Q: What does r²SCAN ΔSCF give for an In atom (with a share of the trapped electrons; neighbours O at 2.10, 2.17, 2.19 and 2.23 Å; nearest metal In at 2.88 Å; 3.65 Å from the defect) at interstitial H (charge -1; as a hydroxyl; nearest metals Zn at 2.3 Å, Zn at 2.3 Å, Zn at 2.4 Å, Zn at 2.5 Å and Zn at 2.7 Å) in amorphous InZnO_x (In/Zn = 1/3) (remark: not checked against measurements; a learned potential made the glass; it may ionize in a larger cell; metals trap two of the electrons, and in HSE06 such forms are almost never as stable as charge +1; includes a lasting rearrangement of the glass; without the cell's charged background, about 0.2 eV higher per unit of positive charge)?
A: The ΔBE(In 3d) relative to the In mean in the defect-free film is -0.39 eV.

Task: estimate the LAK ΔSCF on r²SCAN geometries result for an In atom (neighbours O at 2.03, 2.11, 2.18, 2.22 and 2.31 Å; nearest metal In at 3.00 Å; 2.0 Å from the defect) at an O vacancy (charge +2; the missing O was bonded to 2 In and 2 Zn; nearest metals In at 2.0 Å, Zn at 2.4 Å, In at 2.5 Å, Zn at 3.2 Å and Zn at 3.3 Å) in amorphous In-Ga-Zn-O (In:Ga:Zn = 1:1:2) (remark: not checked against measurements; a learned potential made the glass; includes a lasting rearrangement of the glass; without the cell's charged background, about 0.2 eV higher per unit of positive charge).
Answer: ΔBE(In 3d) relative to the In mean in the defect-free film 0.40 eV